Computed values

With LAK on r2SCAN geometries, we obtain for a Zn atom (bonded to 5 O; 3.96 Å from the defect) at interstitial H (charge -1; as H on metal; nearest metals Zn at 1.6 Å, Zn at 1.7 Å, In at 3.3 Å, Zn at 3.5 Å and In at 3.6 Å) in amorphous ternary oxide containing indium and zinc in a mole ratio of 1 to 1 (remark: such values missed their lab check; a learned potential made the glass; usually not the lowest form at this charge; the sign means little, as η is near 1) a QCC C_Q for Zn-67 of -19.0 MHz. With PBEsol ΔSCF on r2SCAN geometries, we obtain for a P_In-Sn_In pair in InP (indium(III) phosphide) (charge +1, atom: Sn with 4 P at 2.49 to 2.54 Å, part of the defect) (remark: such values missed their lab check, which had only other elements; one k-point can split like atoms by about 0.3 eV) a Sn 3d core-level binding energy shift relative to substitutional Sn on the In site in charge state +1 of -0.24 eV. Calculations on a Ga atom (bonded to 4 O at 1.85 to 1.95 Å) in amorphous ternary oxide containing gallium and zinc in a mole ratio of 5 to 1 (melt-quench model no. 5, without defects) with LAK on r2SCAN geometries (remark: such values missed their lab check; a learned potential made the glass) yield a ⁷¹Ga C_Q of 29.4 MHz. Calculations on the reaction Ru(chd)(CO)3* → Ru(CO)3* + chd* on Al-terminated RuAl(100) precovered with 14.9 Al per nm² (1.61 nm² cell, chd: 1,3-cyclohexadiene) with harmonic transition-state theory on rev-vdW-DF2 (remark: this method missed its lab check on clean surfaces' barriers; the layer is metastable; DFT didn't follow the whole path; may be too fast, as any rise to the separated fragments isn't counted) yield a log10 γ at 300 °C, γ = reaction probability per gas-surface collision of -1.8. Calculations on missing N atom near the interface of amorphous Al₂O₃ with amorphous Si₃N₄ (at a depth of 3.1 Å in amorphous Si₃N₄ from interface 2, 3-fold coordinated by Si) with TASK (remark: one site in one model; one charge is only metastable; the glass itself may hold the carrier; the carrier is trapped on other atoms nearby; not converged with the cell's size; the same calculation in HSE06 missed its lab check) yield a +2/+1 CTL referenced to the VBM of amorphous Si₃N₄ of -0.59 eV. With G0W0 from r2SCAN + r2SCAN relaxation energies, we obtain for the point defect Clᵢ in ZrSiO₄ (zirconium orthosilicate) (No. 141) (remark: a lower state may be missing; the carriers may be the host's own; a charge may not be stable; the host's gap may be too narrow; not converged with the cell's size; not checked against measurements) an E(-1/-2) - E_VBM of 6.51 eV. With r²SCAN, we obtain for an In atom (neighbours O at 2.05, 2.05, 2.13, 2.13 and 2.48 Å; nearest metal Zn at 3.21 Å; 3.12 Å from the defect) at interstitial H (charge +1; as a hydroxyl; nearest metals Zn at 2.3 Å, Zn at 2.4 Å, In at 2.7 Å, Zn at 2.9 Å and In at 2.9 Å) in amorphous In-Zn oxide (In:Zn = 2:1) (remark: such values missed their lab check, which had only other elements; a learned potential made the glass) a ¹¹⁵In nuclear quadrupole coupling constant (C_Q) of 205 MHz and a quadrupolar asymmetry parameter η_Q of 0.78. With rev-vdW-DF2, we obtain for an ordered monolayer of the aminosilane C15H35NOSi (O-H* + R-SiMe2(NMe2) → O-SiMe2R* + HNMe2, R = 11-hydroxyundecyl) on 4H-SiC(0001):OH, with a 1:1 ratio of OH to top-layer Si atoms (packing density 2.04 molecules/nm², 1 per supercell) (remark: this kind of calculation missed its lab check; on the hexagonally stacked one of this polytype's two terraces; such tilts were far too large; the reference surface relaxed to a lower form) a chain tilt angle from the surface normal of 68 °.